- N(Si)2 dangling-bond defect near the Si(001)/Si3N4 interface, 0.0 Å into the Si from interface 2, total charge +1, reaction: among the atoms of N-H + H in a bond of the channel, a step that breaks Si-H and Si-H and forms Si-Si and N-H: r2SCAN + transition-state theory with a kT/h prefactor (remark: one path at one site in one model; a more direct path may be much lower; the same calculation in HSE06 missed its lab check) log10 of the reverse-reaction rate per second with zero-point vibrational energy correction, 125 °C -11.8, log10 of the reverse-reaction rate per second with zero-point vibrational energy correction, 400 °C -1.5
- Ru(cyclo[CH2CHCHCHCHCH]) adsorbed on Ru(0001) precovered with 9.8 O per nm², supercell area of 1.02 nm²: RPBE//rev-vdW-DF2 (remark: the same calculation in rev-vdW-DF2 missed its lab check on clean surfaces) ΔE_f (vs. Ru(s), CH4(g), H2(g)) 7.95 eV
- initially bare α-quartz SiO2(0001), closed by siloxane bridges, then modified (added HF: 0.7 per nm²), recoil ejection of F from the surface, 1.44 nm² slab at 0 K, outermost F launched along the outward normal, 1 bond to substrate Si: HSE06 on r2SCAN geometries (remark: not checked against measurements) unrelaxed binding energy of F (cost of removal as a neutral atom, all atoms fixed) 6.92 eV
- surface reaction CH3OH(ads) → CH3O(ads) + H(ads) on Cp-covered Mo(110) (2.3 Cp nm⁻²), supercell area of 1.75 nm²: rev-vdW-DF2 (remark: not checked against measurements) reaction energy with each species adsorbed separately -1.53 eV
- cubic Laves phase Al2Y: LAK (remark: not checked against measurements) resistivity–mean free path product, constant-λ approximation 18.1 ×10⁻¹⁶ Ω m²
- Si dopant on the Hf site at the 180° (010) domain wall in orthorhombic Pca2_1 HfO2, opposite tetragonal-mode signs in the two domains, no polar-layer offset (locally Pbca), q = 0, defect at nonpolar parent coordinates (0, 0, 0), 106 Å² of DW per defect, DW motion with O crossing the cation plane: r2SCAN on r2SCAN+rVV10 geometries (remark: not checked against measurements) energy barrier for the domain wall to step through the defect in the easier direction 1.019 eV, domain-wall step barrier through the defect, harder direction 1.452 eV, overall activation energy for the domain wall to cross the defect, easier direction 1.912 eV, overall energy barrier for the domain wall to pass the defect, harder direction 1.920 eV, clean-wall barrier for an equal wall area 1.609 eV
- LuCd2 intermetallic (P6/mmm), single-crystalline, (10-10) top surface, in-plane current with I ⟂ [0001], specularity parameter p = 0 at all surfaces: PBEsol + a Boltzmann size-effect model (remark: not checked against measurements; its bulk resistivity comes from a calculation that missed its lab check; the phonons aren't converged; the lattice has imaginary phonons at 295 K in one or more functionals) square-wire resistivity at 295 K and 5 nm linewidth 38.3 micro-ohm cm, square-wire resistivity at 295 K and 10 nm linewidth 28.1 micro-ohm cm, square-wire resistivity at 295 K and 20 nm linewidth 22.9 micro-ohm cm
- an adlayer of atomic Al on Rh(211), 1.07 nm² cell: rev-vdW-DF2 (remark: not checked against measurements; lies above a mixture of thinner and denser layers in rev-vdW-DF2) mean energy of formation per adsorbate from Al(s) at 9.4 per nm² -1.74 eV, mean energy of formation per adsorbate from Al(s) at 12.2 per nm² -1.53 eV, mean energy of formation per adsorbate from Al(s) at 13.1 per nm² -1.42 eV
- a free-standing (101) film of 8 cation layers cut from polar orthorhombic (Pca21) ZrO2, polar axis c, with 3 × (O replaced by NH) on each face per 37 Å² cell, faces named by its polarization as cut: r2SCAN+rVV10 (remark: not checked against measurements; the film left that phase as it relaxed, and what it became depends on the search) mean nearest-neighbor cation–anion distance in cation layer 1 from the polarization's positive face 2.146 Å, mean nearest-neighbor cation–anion distance in cation layer 2 from the polarization's positive face 2.138 Å, mean nearest-neighbor cation–anion distance in cation layer 3 from the polarization's positive face 2.158 Å, mean nearest-neighbor cation–anion distance in cation layer 4 from the polarization's positive face 2.135 Å, mean nearest-neighbor cation–anion distance in cation layer 5 from the polarization's positive face 2.135 Å, mean nearest-neighbor cation–anion distance in cation layer 6 from the polarization's positive face 2.158 Å
- AlH(CH3)2 + ScBr3 → AlH(CH3)2Br + ScBr2 reaction with all species adsorbed on Al/Sc-terminated Al3Sc(111): harmonic transition-state theory on optB88-vdW//rev-vdW-DF2 (remark: the same calculation in rev-vdW-DF2 missed its lab check on barriers; the saddle is only one stage's, and another may be higher; DFT didn't follow the whole path) lg(k_f/s⁻¹) at 200 °C, site-normalised, unit coverages 4.4, lg(k_f/s⁻¹) at 300 °C, site-normalised, unit coverages 5.7, lg(k_f/s⁻¹) at 400 °C, site-normalised, unit coverages 6.7, 300 °C reverse rate constant per site at unit coverages, log10(k/s⁻¹) 12.7
- amorphous HfO2 with 6.7 OH/nm², reaction O-H* + MoCl5 → O-MoCl4* + HCl at a full inhibitor layer of ethanol (bound by EtOH + OH* → C2H5O* + H2O; 5.9 per nm²), less one molecule per cell,, surface cell area 1.19 nm²: HSE06-D3(BJ)//r2SCAN+rVV10 (remark: not checked against measurements; one patch of a glass that a learned potential made; the separated products may be too high) reaction energy from the separated reactants to the separated products -0.04 eV
- SiH2 adsorbate on a clean TiSi2(001) substrate (C54 phase), molecular adsorption, coverage 0.64 nm⁻²: r2SCAN+rVV10 (remark: the thin slab distorts; the surface is metastable, as it has a lower form; some Bader basins are ill defined) adsorbate net charge from Bader analysis -0.51 e
- S occupying Si sites at the coincidence-lattice interface of tetragonal WSi2(110) against Ta-terminated TaN(0001) (WC structure), area per solute 0.71 nm², supercell with 4:9 surface cells, rotation angle 0.2°, in-plane strains in TaN of 3.1% and 2.3%: r2SCAN meta-GGA (remark: not checked against measurements; an idealized interface, with no sites tried inside the TaN; the host has moments that may be an artifact; the conductor would break within itself first) bulk-to-free-surface segregation energy of a substitutional solute, bulk WSi2 to WSi2 fracture surface (negative ⇒ segregation favoured) -3.23 eV
- the aqueous equilibrium [B(OH)4]⁻ + C6H6O2 ⇌ [B(C6H4O2)(OH)2]⁻ + 2 H2O, ligand, in any protonation state: catecholate: r2SCAN-D4/SMD//B3LYP-D4 with 12 explicit outer waters (remark: not checked against measurements, and ωB97M-V/SMD's mean absolute error on binding constants is 1.8 log units) log K value for the reaction at 25 °C 4.6
- amorphous Ga-Zn oxide (Ga:Zn = 1:1), interstitial H (charge 0; as H on metal; nearest metals Zn at 1.8 Å, Zn at 1.9 Å, Zn at 2.2 Å, Zn at 2.6 Å and Zn at 2.8 Å): HSE06 on r2SCAN geometries (remark: not checked against measurements; a learned potential made the glass; the structure isn't a minimum in HSE06; this form is never the stable one in HSE06) standard deviation of the complete electron paramagnetic resonance line shape from hyperfine coupling to indium, gallium and hydrogen nuclei 15.3 mT, second-moment width √M_2 of the full In, Ga and H ESR hyperfine envelope omitting the nucleus with the largest share of M_2 1.0 mT, fractional spin participation ratio in a supercell of approximately 160 atoms 0.042
- electron-induced loss of a singly charged oxygen cation from gas-phase Ru(O)H2 leaving neutral RuH2 and 2 free electrons: ωB97M-V//ωB97X-D3(BJ) (remark: not checked against measurements) thermochemical threshold E_th(0 K) 18.62 eV
- gaseous RuCl3(OH), name: trichloro(hydroxo)ruthenium: PBE0-D3(BJ)//ωB97X-D3(BJ) E(triplet) − E(singlet) 0.24 eV, relative electronic energy of the quintet (singlet = 0) 0.18 eV
- β polymorph of Ga2O3 (C2/m) with 9.5×10²⁰ indium atoms per cm³ in place of 2.5% of its gallium atoms, neutral dopant in a periodic supercell, site coordinated by 6 O, undoped r2SCAN lattice parameters, without SOC: LAK on r2SCAN geometries (remark: not checked against measurements) ΔE_V on doping (host-core aligned) -0.008 eV, spectral weight retained by the valence band edge 99 %, percentage contribution of indium to the valence band maximum (VBM) 0.3 %, ΔE_CBM (doped minus undoped, host cores aligned) 0.013 eV, CBM spectral weight 100 %, In contribution to the conduction band minimum 2.2 %
- bilayer of MoSSe (S-Mo-Se from the bottom) sliding from AbA BaB to AbA CbC stacking, site order: bottom to top, uppercase = anion: r2SCAN+rVV10 lattice parameter fixed to that of the isolated monolayer 3.236 Å
- intermediate of the gas-phase reaction SiCl3(CH2CH2CH3) + Si(NH2)4 → SiCl2(NH2)(CH2CH2CH3) + SiCl(NH2)3, singlet, whose only reacting bonds are the old Si-N and the new Si-N, off the path; second reactant: a molecular model of an amino group; surface modeled: silicon nitride: PBE0-D3(BJ)//ωB97X-D3(BJ) (remark: not checked against measurements) ΔH(298 K) relative to separated reactants -8.0 kJ/mol
- gas-phase reaction Al(iPr-amd)I2 → Al(CH3)I2 + CH3CH(CH3)NC(CH3)NCHCH3, iPr-amd: N,N'-diisopropylacetamidinate: ωB97M(2)//PBE0-D3(BJ) (remark: not checked against measurements) Δ_rH(298 K) 290.2 kJ/mol
- Rh(111) substrate with a pseudomorphic Pt coating: RPBE (remark: the same calculation in r2SCAN+rVV10 missed its lab check on wetting) per-atom energy of deposited monolayer 1 relative to the unstrained bulk metal (negative if the film wets the substrate) -0.36 eV, formation energy per atom of monolayer 2 relative to the unstrained bulk metal 0.05 eV, formation energy per atom of monolayer 3 relative to the unstrained bulk metal 0.06 eV, excess surface energy of the monolayer-covered substrate over the bare substrate, bulk-metal reference -0.89 J m-2, E_b(1 ML) = (E_slab + N E_atom − E_ML/slab)/N 5.19 eV, E_buried − E_overlayer per film atom, for the first monolayer under the top substrate layer 0.43 eV
- interstitial H in amorphous In-Zn-O with an In/Zn atomic ratio of 5/1, 174-atom cell, configuration 1: DD-PBE0 + transition-state theory with r2SCAN prefactors (remark: a learned potential made the glass; the activation energy is too high, to judge by measurements) E_a of defect diffusion in charge state +1, 100–400 °C 1.09 eV, log10 of the pre-exponential factor of the diffusion coefficient in cm²/s, q = +1, from 100 to 400 °C -2.4
- Gd-substituted polar orthorhombic ZrO2 with Gd on 18.8% of cation sites and 4.69% of the O sites vacant to compensate it, mechanically free, single Zr26Gd6O61 SQS, monodomain, long axis as 1, polarization as 3, sign of P taken from the fluorite reference: DFT (PBEsol) (remark: not checked against measurements; the polar phase is strongly distorted; a more distorted form of the stress-free polar phase is lower; linear only in small strains) elastic constant C11 299 GPa, elastic constant C22 357 GPa, elastic constant C33 354 GPa, elastic constant C23 128 GPa, elastic constant C13 101 GPa, elastic constant C12 124 GPa
- the aqueous cleavage of the Si-Br bond of Si(SiH3)3-Br (a cluster model of silicon after a halogen's etch) by HF, 3 further explicit waters, etchant at 1 mol/L, associative path: LC-ωPBE-D3(BJ)/SMD//B3LYP-D4 (remark: this method missed its lab check; the change with temperature is unreliable; rough, as its top isn't a saddle) lg(k/s⁻¹) per bond from Eyring theory at 80 °C and c(etchant) = 1 mol/L 4.7
- the gas-phase ion-pair formation e⁻ + RuO(OH) → RuO⁺ + OH⁻ + e⁻: B2GP-PLYP-D3(BJ)//ωB97X-D3(BJ) (remark: not checked against measurements; a ground state's spin is unsure) thermochemical threshold E_th(0 K) 10.54 eV
- the aqueous cleavage of the Si-F bond of Si(OSiH3)3-F (a cluster model of fluorinated SiO2) by OH⁻, 3 further explicit waters, etchant at 1 mol/L, associative path: LC-ωPBE-D3(BJ)/SMD//B3LYP-D4 (remark: this method missed its lab check; the change with temperature is unreliable; rough, as its top isn't a saddle) lg(k/s⁻¹) per bond from Eyring theory at 80 °C and c(etchant) = 1 mol/L 4.2
- gas-phase dissociation CH2C≡CH⁺ → CHCCH⁺ + H, parent molecule: propargyl radical: ωB97M-V//ωB97X-D3(BJ) (remark: not checked against measurements) ΔE_diss(0 K) 4.45 eV
- gas-phase dissociative ionization e⁻ + GeCl(OMe) → GeCl⁺ + OCH3 + 2 e⁻: CCSD(T)//ωB97X-D3(BJ) (remark: not checked against measurements) thermochemical threshold E_th(0 K) 11.37 eV
- unsupported ultrathin film of alpha-phase Al2O3 (corundum, R-3c) consisting of 6 cation layers parallel to (11-20), Miller indices based on a 4.8 × 4.8 × 13.0 Å unit cell, each surface carrying 1 extra O in peroxide form per 36 Å² cell: r2SCAN+rVV10 (remark: not checked against measurements) average bond length d_avg in cation layer 1 from the surface (mean of both sides of the slab) 1.868 Å, average bond length d_avg in cation layer 2 from the surface (mean of both sides of the slab) 1.896 Å, average bond length d_avg in cation layer 3 from the surface (mean of both sides of the slab) 1.900 Å
- monoclinic (P21/c) HfO2 with Ba on 3.12% of the cation sites and compensating vacancies on 1.56% of the O sites, clamped to the polar phase's (111) plane at +2% biaxial strain, in its own lowest orientation, one quasi-random Hf31BaO63 cell: DFT-LDA (remark: not checked against measurements) mean static relative permittivity at constant strain 18.6, static ε_zz at fixed strain, z along the film normal, the long axis at about 55° and the twofold axis at about 55° to z, and z within the obtuse angle 19.6, average ion-clamped dielectric constant ε_∞ 5.12, minimum principal static dielectric constant (clamped, constant strain) 15.6, intermediate principal static dielectric constant (strain-clamped) 19.8, maximum principal value of the clamped static dielectric tensor (constant strain) 20.3
- gas-phase reaction Al(EtCp) → AlH + cyclo[C(CHCH3)CHCHCHCH]: ωB97M(2)//PBE0-D3(BJ) (remark: not checked against measurements) Δ_rH(298 K) 294.4 kJ/mol